DFT results

At the rev-vdW-DF2 level, the reaction MoOBr3* → MoBr3* + O* on Si-terminated Mo5Si3(110) shows a d(Mo–O) at the transition state for the bond being cleaved of 2.30 Å, an abs(ν_imag) at the TS, rigid slab of 156 cm⁻¹, a q_Bader(ads) at the TS of -1.86 e and a zero-point energy correction to the forward activation energy of -0.03 eV.